Simulation summary

Q: What does hybrid DFT (HSE06) give for LiAlI$_4$ (I-4) (biaxial ε$_∥$ = -1.5%, (100) plane) (remark: without LO-TO splitting)?
A: The highest optical phonon frequency at Γ is 342 cm-1.